{"compound": "B9C3N8", "space_group": "P-4m2", "system": "neutral N vacancy (V_N), nitrogen-rich environment", "method": "r2SCAN", "formation energy [eV]": 5.20}
{"compound": "LiPaO3", "space_group": "R-3m", "method": "HSE06", "calculated band gap [eV]": 5.01}